Simulation summary

isolated C atom on suspended monolayer h-BN with one B monovacancy; r2SCAN+rVV10 (remark: barely checked against measurements); relative stability vs an adatom on the pristine sheet at the deepest site (negative = more stable): -12.20 eV
one Nb atom on free-standing monolayer 1T-HfSe2 with one Se vacancy in the upper face; RPBE on r2SCAN+rVV10 geometries (remark: the same calculation in r2SCAN+rVV10 missed its lab check); ΔE_min (ref. adatom on pristine sheet): -0.35 eV
single Ca atom on freestanding 1H-MoSe2 monolayer with one Se vacancy in the top Se layer; r2SCAN+rVV10 (remark: this method missed its lab check); ΔE_min (ref. adatom on pristine sheet): -2.63 eV; energy of the penetration transition state referenced to the adatom on the pristine sheet: 3.03 eV
free-standing graphene with a divacancy and a single Si atom; HSE06-D3(BJ) on r2SCAN+rVV10 geometries (remark: r2SCAN+rVV10 missed the one such barrier measured; partly strain, at r2SCAN+rVV10's lattice constant); penetration TS energy referenced to an adatom on the defect-free sheet: -1.98 eV
one hafnium atom on an unsupported 1T-phase SnS2 monolayer with one sulfur vacancy on the upper side; rev-vdW-DF2 on r2SCAN+rVV10 geometries (remark: the same calculation in r2SCAN+rVV10 missed its lab check; a lower state that displaces an atom of the sheet isn't counted); ΔE_min (ref. adatom on pristine sheet): -2.17 eV